First-principles data

PBEsol run on Si: silicon with 1 B added and 3 Si removed, in charge state −2, structure d31079 finished: energy relative to the starting structure = 0.05 eV
PBEsol run on HfO2: monoclinic HfO2 with 1 Cu, 1 F and 1 H added, and 1 O removed, in charge state +1, structure 9e9b84 finished: energy relative to the starting structure = -1.00 eV
PBEsol run on GaN: the GaN(10−10) surface with 2 O and 1 H added, and 1 N removed, structure 38a25d finished: energy relative to the starting structure = -0.65 eV